Simulation summary

* water molecule taken up intact or as two OH groups by a loosely packed amorphous InGaZnO4 network of density 4.75 g/cm³, at a site beside a void where it rests at charge 0 as two hydroxyls, with O bonded to Zn at 2.00 Å, In at 2.30 Å, In at 2.51 Å, and O bonded to Zn at 2.01 Å, In at 2.19 Å: hybrid DFT (HSE06) (remark: a learned potential made the glass; not checked against measurements, and a related check on crystals missed; one site in one model) ΔE(molecule → 2 OH) -0.16 eV